Relaxed structures from a DFT study of an extra B atom in amorphous Ti42Si8N50

They can include metastable forms, forms that only their symmetry keeps from distorting, and reference structures, such as a clean host or a free molecule. Many lattices were held, and may come from another functional. Learned potentials proposed many of the starting structures, and made any amorphous part.

A cell of the glass after its guest was taken out (60 N, 10 Si and 50 Ti atoms), relaxed in r2SCAN:
120
Lattice="11.0318 0.0463 0.2321 0.0464 11.0283 -0.0141 0.2326 -0.0146 11.0968" pbc="T T T"
N 0.069 1.095 0.094
Ti 2.126 1.46 0.326
N 0.781 9.141 0.409
Ti 2.759 9.506 0.492
N 4.368 1.749 0.669
Ti 6.684 1.678 1.031
Ti 6.145 5.288 0.963
N 8.613 2.198 1.358
Si 8.595 5.996 1.382
N 1.637 6.282 1.399
N 9.408 7.653 1.407
Ti 10.698 2.702 1.632
Si 5.676 8.28 1.607
N 1.714 2.982 1.666
N 3.984 8.764 1.831
Ti 0.265 10.736 1.757
N 2.328 0.082 1.884
N 9.217 10.421 1.874
Ti 0.579 7.867 2.049
Ti 3.586 3.518 2.127
N 5.278 6.592 2.116
Ti 3.265 6.847 2.282
Ti 4.287 0.627 2.413
Si 8.679 8.887 2.427
N 5.698 3.93 2.583
N 6.305 0.93 2.782
N 6.924 8.775 2.807
Ti 8.744 1.009 3.028
Ti 1.729 1.691 3.129
Si 9.644 4.891 3.113
N 0.565 9.44 3.231
N 10.733 1.393 3.384
Ti 2.698 9.447 3.377
N 3.267 4.994 3.469
N 3.739 2.082 3.58
Ti 5.242 5.345 3.841
N 2.587 7.588 3.922
N 4.372 10.35 3.974
Ti 5.706 2.587 4.078
N 9.021 8.218 4.078
Si 8.204 3.502 4.275
Si 7.3 7.945 4.305
Ti 6.278 10.694 4.318
Si 10.172 6.815 4.367
Ti 1.792 5.855 4.493
Ti 0.651 10.872 4.553
N 8.189 0.201 4.653
N 6.563 6.484 4.755
Ti 2.981 3.362 5.014
N 0.888 4.099 4.984
N 1.739 1.559 5.286
Ti 3.532 0.527 5.409
N 5.031 3.989 5.516
N 2.094 9.83 5.483
Ti 10.866 2.532 5.638
N 6.894 9.055 5.59
N 5.711 1.018 5.673
N 8.876 3.339 5.908
Ti 8.86 9.914 5.912
Ti 7.674 1.535 6.125
Ti 2.976 8.107 6.068
N 10.402 0.132 6.182
Ti 6.995 4.636 6.22
N 2.239 6.252 6.351
Ti 6.12 7.331 6.527
Si 9.789 6.847 6.69
Ti 1.059 4.492 6.906
Ti 3.98 5.291 6.916
N 8.129 6.417 6.939
Ti 4.917 2.472 6.99
Ti 0.689 9.65 6.965
N 2.92 3.575 7.138
N 9.978 8.554 7.055
N 4.63 8.564 7.17
N 3.624 0.769 7.413
Ti 1.882 1.748 7.429
Ti 6.287 9.972 7.351
N 8.116 10.924 7.542
N 6.934 2.797 7.64
N 11.024 2.725 7.655
N 5.838 5.707 7.669
N 10.821 5.926 7.754
Ti 9.034 3.314 7.898
N 2.015 8.574 7.95
N 0.901 0.129 8.118
Ti 9.961 0.695 8.089
Ti 1.654 6.737 8.33
Ti 3.646 9.678 8.547
Ti 8.848 9.063 8.642
N 6.846 8.506 8.707
N 3.377 5.961 8.825
Ti 7.659 6.514 8.849
N 5.534 10.941 8.937
Ti 7.258 1.105 8.99
Ti 6.465 4.208 9.007
N 4.738 3.102 9.235
N 8.449 4.699 9.227
Ti 4.934 7.032 9.153
Ti 3.997 1.21 9.324
Ti 2.935 4.077 9.273
N 2.159 2.268 9.49
N 9.182 1.983 9.57
Ti 0.231 2.584 9.581
Ti 10.206 5.603 9.613
N 9.225 7.364 9.582
N 10.007 10.016 9.834
Ti 0.86 10.577 9.983
N 0.7 6.655 10.11
N 4.348 8.672 10.094
Ti 6.167 9.582 10.226
N 2.888 10.854 10.166
N 6.104 6.011 10.258
Ti 10.494 8.192 10.801
N 7.257 0.229 10.898
Ti 8.773 3.521 10.896
Si 4.978 3.224 10.97
N 6.728 3.366 10.967
Ti 9.306 0.54 11.102
N 10.891 4.168 11.122
Si 1.378 5.3 11.073

A cell of the glass after its guest was taken out (60 N, 10 Si and 50 Ti atoms), relaxed in r2SCAN:
120
Lattice="11.0318 0.0463 0.2321 0.0464 11.0283 -0.0141 0.2326 -0.0146 11.0968" pbc="T T T"
N 0.074 0.997 0.065
Ti 2.113 1.516 0.321
N 4.416 1.538 0.527
N 0.831 9.085 0.45
Ti 2.811 9.566 0.605
Ti 6.619 1.571 0.989
Ti 6.128 5.244 0.986
N 8.575 2.1 1.307
Si 8.631 5.979 1.28
N 9.331 7.642 1.433
Ti 10.605 2.668 1.515
Ti 3.172 4.315 1.545
N 1.981 6.193 1.474
Si 5.728 8.332 1.561
N 1.583 3.188 1.747
Ti 0.288 10.725 1.751
N 2.3 0.13 1.91
N 4.116 8.953 1.899
N 9.229 10.376 1.896
N 5.302 6.619 2.014
Ti 0.725 7.883 2.051
Ti 4.245 0.629 2.411
N 5.671 3.979 2.507
Si 8.668 8.861 2.473
Ti 3.431 7.118 2.55
N 6.277 0.936 2.764
N 6.923 8.761 2.812
Ti 8.751 0.98 3.022
Ti 1.736 1.742 3.122
Ti 1.171 4.803 3.11
Si 9.555 4.92 3.096
N 10.73 1.363 3.344
N 0.627 9.389 3.251
N 3.166 5.013 3.468
N 3.723 2.053 3.623
Ti 2.725 9.451 3.558
Ti 5.143 5.316 3.788
Ti 5.639 2.611 4.018
N 4.377 10.427 4.007
N 8.986 8.196 4.125
Si 8.164 3.473 4.234
N 3.338 7.701 4.336
Si 7.235 7.92 4.314
Ti 6.272 10.722 4.32
Si 10.225 6.844 4.371
Ti 0.643 10.894 4.548
N 8.19 0.199 4.661
N 6.532 6.462 4.824
Ti 2.945 3.451 4.909
N 0.888 4.18 4.963
N 1.692 1.614 5.255
Ti 3.517 0.599 5.357
N 5.005 4.041 5.442
N 5.696 1.079 5.634
N 6.839 9.081 5.557
N 2.068 9.838 5.588
Ti 10.825 2.555 5.659
N 8.834 3.384 5.866
Ti 8.822 9.875 5.897
Ti 7.653 1.551 6.095
Ti 6.972 4.819 6.102
Ti 3.027 8.149 6.129
N 10.39 0.155 6.168
N 2.404 6.366 6.701
Si 9.862 6.867 6.735
Ti 6.369 7.427 6.723
Ti 1.143 4.709 6.782
Ti 4.077 5.265 6.815
Ti 4.951 2.502 6.946
N 8.188 6.46 7
Ti 0.685 9.78 7.048
N 2.913 3.653 7.095
N 10.056 8.588 7.064
N 4.615 8.447 7.323
N 3.623 0.869 7.361
Ti 1.899 1.87 7.376
Ti 6.248 9.906 7.372
N 8.047 10.872 7.524
N 6.923 2.755 7.625
N 11.027 2.894 7.611
N 5.797 5.671 7.655
Ti 8.991 3.27 7.83
N 10.884 5.983 7.842
Ti 9.82 0.672 7.987
N 0.742 0.387 8.23
Ti 1.59 6.925 8.442
N 1.822 8.808 8.352
Ti 8.878 8.993 8.644
N 6.873 8.418 8.713
Ti 3.701 9.608 8.77
Ti 7.173 1.032 8.992
Ti 6.424 4.153 8.98
Ti 7.706 6.454 8.967
N 5.456 10.838 8.956
N 4.772 3.026 9.187
Ti 3.041 4.023 9.179
N 8.478 4.617 9.211
Ti 4.918 7.003 9.209
Ti 3.972 1.19 9.276
N 9.126 1.862 9.507
Ti 0.223 2.305 9.496
N 2.195 2.315 9.478
N 3.148 6.116 9.492
N 9.277 7.307 9.608
Ti 10.296 5.439 9.758
N 9.997 9.936 9.877
Ti 0.929 10.419 9.923
N 6.147 5.962 10.226
N 4.371 8.613 10.233
Ti 6.236 9.529 10.237
N 2.867 10.868 10.195
N 0.678 6.574 10.276
Ti 8.702 3.339 10.777
N 7.278 0.106 10.89
N 6.676 3.275 10.926
Si 2.078 5.789 10.882
Ti 10.454 8.141 10.875
Si 4.929 3.1 10.983
N 10.643 3.826 10.95
Ti 9.298 0.416 11.118

A cell of the glass with one added B atom (1 B, 60 N, 10 Si and 50 Ti atoms), relaxed in r2SCAN:
121
Lattice="10.9199 -0.0631 -0.1661 -0.0587 11.1016 -0.22 -0.1709 -0.229 10.987" pbc="T T T"
N 7.648 5.758 0.006
N 8.047 8.757 0.04
Ti 1.094 6.551 0.133
Ti 0.627 3.586 0.157
Ti 9.364 10.265 0.307
N 6.602 0.392 0.543
N 10.186 6.676 0.651
N 4.331 9.386 0.828
Ti 3.341 5.027 0.938
N 0.287 9.933 0.919
Ti 6.407 9.523 0.99
Ti 7.621 3.919 1.064
Ti 2.083 0.028 1.205
N 9.718 3.7 1.183
Ti 5.969 5.975 1.19
Ti 8.4 7.195 1.175
N 4.835 3.482 1.319
N 2.156 7.856 1.365
N 9.499 0.786 1.471
N 1.374 5.056 1.553
N 3.894 0.814 1.666
Ti 2.977 2.52 1.668
Ti 5.717 1.539 2.007
N 6.421 7.717 2.022
Ti 4.158 7.777 1.963
N 1.254 1.686 2.104
Si 1.012 8.855 2.139
Si 9.395 2.328 2.155
Ti 10.483 5.305 2.168
N 7.703 2.293 2.538
N 6.818 4.845 2.583
N 4.074 5.862 2.662
Ti 8.065 0.101 2.804
Ti 4.143 10.386 2.769
N 6.137 10.633 2.843
Ti 0.103 0.349 2.968
N 1.874 10.171 2.953
Ti 4.945 4.105 3.161
N 9.42 6.902 3.265
Ti 2.176 5.186 3.379
N 9.293 10.022 3.385
N 3.057 3.359 3.518
Si 10.17 8.512 3.552
N 10.077 2.061 3.718
N 4.273 8.569 3.752
Ti 6.303 8.757 3.758
Ti 7.851 5.784 3.873
N 5.593 2.339 4.001
Ti 1.266 2.606 4.109
Si 7.356 2.478 4.272
N 0.437 4.512 4.255
Ti 4.195 6.706 4.595
Si 2.109 10.652 4.617
N 3.781 0.182 4.834
N 6.418 6.745 4.802
N 2.087 6.439 4.894
Ti 5.825 0.496 4.959
N 0.749 0.507 5.099
Ti -0.113 6.47 5.12
Ti 9.488 0.65 5.229
Ti 9.901 3.52 5.235
B 7.809 4.06 5.366
Ti 4.142 2.784 5.476
N 4.662 4.739 5.598
N 6.387 9.787 5.644
Ti 4.257 9.431 5.658
Si 6.319 5.171 5.819
N 2.246 2.832 5.891
N 2.128 9.499 5.935
Ti 1.479 4.628 6.186
Ti 0.024 9.499 6.341
N 9.116 10.221 6.415
Ti 2.254 7.484 6.46
N 4.292 7.603 6.476
Ti 6.24 7.783 6.482
N 10.508 4.944 6.647
N 5.396 1.782 6.669
N 0.215 7.7 6.745
Ti 1.066 1.585 6.839
N 9.883 1.983 6.766
Ti 7.817 2.391 7.004
Si 7.478 10.276 6.971
Ti 8.574 5.34 7.18
N 6.504 5.901 7.407
Ti 4.33 5.864 7.466
N 2.267 5.829 7.622
N 4.493 10.241 7.618
N 2.792 1.107 7.829
Si 4.522 0.915 7.857
Ti 2.475 10.312 7.865
N 0.56 10.843 7.949
N 6.898 8.96 8.097
N 7.608 0.635 8.172
Ti 10.364 3.355 8.245
Ti 9.783 0.494 8.343
Ti 0.249 6.403 8.28
N 8.424 3.93 8.496
N 9.196 6.663 8.622
Si 5.274 9.201 8.868
N 4.485 4.508 8.962
N 4.425 7.665 9.133
Ti 2.373 4.507 9.157
Ti 8.395 8.335 9.192
Ti 6.587 4.736 9.326
N 9.43 9.954 9.387
N 4.88 1.233 9.504
Ti 1.643 1.3 9.618
N 10.695 1.878 9.639
N 0.975 7.797 9.637
Ti 0.475 9.61 9.73
N 0.29 4.826 9.752
Ti 6.763 1.142 9.927
N 2.345 10.402 9.98
Ti 9.256 5.329 10.07
Si 4.512 6.197 10.098
Ti 4.608 3.042 10.31
N 6.684 2.989 10.365
N 2.804 6.017 10.382
Ti 2.816 8.284 10.443
N 2.447 2.996 10.675
Ti 4.367 -0.25 10.884
